Task: estimate the HSE06 (partly with r2SCAN force constants) + T-matrix and Boltzmann transport result for platinum substituting for aluminum (Pt(Al)) in alpha-Al2O3 [R-3c, rhombohedral] (RTA at 300 K, 1×10²⁰ cm⁻³ defects in the -3 charge state, Pt displaced from the lattice site on relaxation, without phonon–carrier scattering) (remark: the same calculation in r2SCAN missed its lab check on dopants that give free carriers; the defect's scattering is probably a little low; may not be converged in the phonon mesh).
Answer: phonon frequency at 50% thermal conductivity accumulation 5.2 THz and phonon MFP at 50% thermal conductivity accumulation 21 nm

Q: What does RPBE give for calcium grain-boundary diffusion along the CSL Σ5 (310)[001] symmetric tilt boundary in face-centred cubic rhodium (remark: the same calculation in r2SCAN missed its lab check)?
A: The substitutional Ca energy relative to the most stable Ca site there is 0.00 eV, the ΔE(Ca_Rh–V_Rh) vs. the lowest-energy Ca configuration there is 0.49 eV and the energy of the Ca interstitial/interstitialcy relative to the lowest-energy Ca configuration there is 0.79 eV.

Task: estimate the HSE06 on r2SCAN geometries result for an O atom (bonded to 3 In and 1 Ga; 3.25 Å from the defect) at an O vacancy holding one H (charge +1; as H on metal; the missing O was bonded to 2 In and 2 Ga; nearest metals Ga at 2.1 Å, In at 2.2 Å, Ga at 2.4 Å, In at 2.9 Å and In at 3.4 Å) in amorphous ternary oxide containing indium and gallium in a mole ratio of 1 to 1 (remark: such values missed their lab check; a learned potential made the glass; the structure isn't a minimum in HSE06).
Answer: ¹⁷O quadrupole coupling constant (C_Q) 2.83 MHz

Q: What does r2SCAN ΔSCF on r2SCAN+rVV10 geometries give for a C atom (bonded to 4 C; one of 2 alike) of intact adsorbed 2,2,6,6-tetramethyl-3,5-heptanedione (enol) on bare Mo(110) (coverage 0.65 per nm²) (remark: its lab check passed, but had no case like this)?
A: The C 1s BE (vs. EF, one-point calibration to experiment) is 285.45 eV.